Computed values

## MgHgSeTe (R3m, No. 160), uniaxial [1-100] strain of -4.5%
MACE-MPA-0 (machine-learned potential) results
strain energy: 8.170 meV atom⁻¹
σ (uniaxial, tension positive): -1.682 GPa

## CoNi3GeSi3 (Pm, No. 6), -1.2% biaxial strain parallel to (001)
MACE-MPA-0 (machine-learned potential) results
strain energy: 2.900 meV atom⁻¹
average of the two in-plane principal stresses (tension taken as positive): -3.195 GPa

## LiLaSb2O7 (I-4m2), -3% biaxial strain in the (001) plane
LDA results
strain energy: 12.88 meV atom⁻¹
average of the two in-plane principal stresses (tension taken as positive): -4.822 GPa

## BaPbZr2O6 (Pmm2, No. 25), -1% biaxial strain parallel to (001)
PBEsol results
strain energy: 2.687 meV atom⁻¹
average of the two in-plane principal stresses (tension taken as positive): -2.716 GPa

## Li8ZrO6 (R-3), +1.8% shear strain between [11-20] and [1-100]
SevenNet-l3i5+D3(BJ) (machine-learned potential) results
strain energy: 0.511 meV atom⁻¹
shear stress: 1.032 GPa

## 2H-SiC (P63mc), +1% uniaxial strain along [0001], other dimensions held
Vashishta (force field) results
strain energy: 1.179 meV atom⁻¹
σ (uniaxial, tension positive): 3.720 GPa

## ordered RuGe0.25Si0.75 (R3, No. 146), uniaxial [0001] strain of -2.4%
r2SCAN results
strain energy: 8.616 meV atom⁻¹
σ (uniaxial, tension positive): -8.594 GPa

## Hf2ZrTiO8 (P-4m2, No. 115), +2.4% biaxial strain parallel to (001)
LDA results
strain energy: 13.47 meV atom⁻¹
average of the two in-plane principal stresses (tension taken as positive): 7.096 GPa

## forsterite (Mg2SiO4) (Pnma, No. 62), uniaxial [100] strain of +1.5%
rigid-ion Morse (force field) results
strain energy: 1.020 meV atom⁻¹
σ (uniaxial, tension positive): 2.017 GPa

## K10N3I (P-6m2, No. 187), uniaxial [0001] strain of +3.6%
CHGNet 0.3.0+D3(BJ) (machine-learned potential) results
strain energy: 2.877 meV atom⁻¹
σ (uniaxial, tension positive): 0.735 GPa

## SiO2 (P6322, No. 182), -0.75% biaxial strain parallel to (11-20)
Tersoff (force field) results
strain energy: -2.522 meV atom⁻¹
average of the two in-plane principal stresses (tension taken as positive): 0.209 GPa

## TiO2 (Fd-3m), +2.4% biaxial strain in the (001) plane, other dimensions held
LAK results
strain energy: 17.65 meV atom⁻¹
average of the two in-plane principal stresses (tension taken as positive): 4.514 GPa